Computed values

DFT (r2SCAN) predicts that K5UO6 (space group C2/m) has a cell volume per atom of 18.2 Å3/atom. r²SCAN + SOC gives CrMn (space group Imma) an orbital moment of Cr for c-axis magnetisation of -0.017 μB, an orbital moment of Mn for c-axis magnetisation of 0.008 μB, a m_orb(Cr) for M ∥ b of -0.013 μB and a m_orb(Mn) for M ∥ b of 0.005 μB. DFT (r2SCAN) predicts that Ga2P3O9F3 (space group P63/m) (at 300 K) has a κ_lat of 2.0 W m-1 K-1, a lattice thermal conductivity without isotope scattering of 2.0 W m-1 K-1, a lattice thermal conductivity including grain-boundary scattering (100 nm grains) of 1.7 W m-1 K-1, a lattice thermal diffusivity αL of 0.93 mm²/s and a heat-capacity-weighted relative anharmonic linewidth (% of phonon frequency) of 2.8. DFT (r2SCAN) predicts that Ir-193 Mossbauer data on CaLaIr2Ga (space group Imm2) has a ΔEQ(Ir) of -6.30 mm/s, a principal EFG component Vzz at the Ir site of -38.2 ×10²¹ V/m² and an EFG asymmetry parameter η at the Ir site of 0.66.